According to GGA-PBEsol, a neutral Ni-on-Mg antisite defect (Ni_Mg) (6-fold site) in Mg3Ni4P4 in #12 (33-atom supercell, referenced to the pure elements) has a defect formation energy of 1.07 eV. At the PET-OMAD-S (machine-learned potential) level, a neutral Sc vacancy in Sc2ZrIr9 in P4/mmm (24-atom cell, from the pure elements) shows a defect formation energy of 5.10 eV. At the r2SCAN+SOC level, a neutral As vacancy defect (Vac_As) (site 4 of 4) in Ga7P3As4 in #44 (28-atom supercell, referenced to the pure elements) (remark: doubtful: it includes the strain energy of another functional's geometry) shows a defect formation energy of 3.45 eV. At the TM level, a neutral H interstitial in PtSeTe in C2/m (36-atom cell, from the pure elements) (remark: doubtful: it includes the strain energy of another functional's geometry) shows a defect formation energy of 0.66 eV. At the GGA-PBEsol level, a neutral O interstitial in Sn2GeSi in Cm (24-atom cell, from the pure elements) shows a defect formation energy of -2.26 eV. At the r²SCAN level, a neutral Si vacancy (site 1 of 5) in Sn3Si5C2Ge6 in P1 (32-atom cell, from the pure elements) shows a defect formation energy of 0.72 eV. According to r²SCAN, a neutral Y vacancy defect (Vac_Y) in YFe3Ni2 in #191 (36-atom supercell, referenced to the pure elements) has a defect formation energy of 4.34 eV. At the HSE level, a neutral Sc-on-Al antisite in Sc3RuAl2 in P4/mmm (24-atom cell, from the pure elements) (remark: doubtful: it includes the strain energy of another functional's geometry) shows a defect formation energy of 1.74 eV. According to r2SCAN+rVV10, a neutral Si-on-Sn antisite in GeSi4C4Sn in I-4 (40-atom cell, from the pure elements) has a defect formation energy of -0.93 eV. At the r²SCAN level, a neutral As-on-P antisite (site 1 of 2) in Al4P3As in Pmm2 (32-atom cell, from the pure elements) shows a defect formation energy of 0.25 eV. According to r2SCAN+rVV10, a neutral Pt vacancy in TiPtS3Se in Cm (36-atom cell, from the pure elements) (remark: doubtful: it includes the strain energy of another functional's geometry) has a defect formation energy of 3.10 eV. At the GGA-PBEsol level, a neutral Ba vacancy defect (Vac_Ba) in Ba2LaNbO6 in #148 (30-atom supercell, referenced to the pure elements) shows a defect formation energy of 7.68 eV. At the r2SCAN+rVV10 level, a neutral Mg-on-Sn antisite defect (Mg_Sn) in Mg3Ir2RhSn3 in #189 (27-atom supercell, referenced to the pure elements) (remark: doubtful: it includes the strain energy of another functional's geometry) shows a defect formation energy of 0.33 eV. At the PET-OMat-S (machine-learned potential) level, a neutral Cu vacancy defect (Vac_Cu) in L21 MnCu2Al (32-atom supercell, referenced to the pure elements) shows a defect formation energy of 0.93 eV. At the r²SCAN level, a neutral Ge vacancy defect (Vac_Ge) in Rh3Ge2 in #164 (30-atom host supercell, Ge-rich regime) (remark: doubtful) shows a defect formation energy of 3.18 eV. At the r²SCAN level, a neutral native Si interstitial (Si_i) in Sc2Pt3CuSi4 in #115 (40-atom supercell, referenced to the pure elements) shows a defect formation energy of 2.41 eV.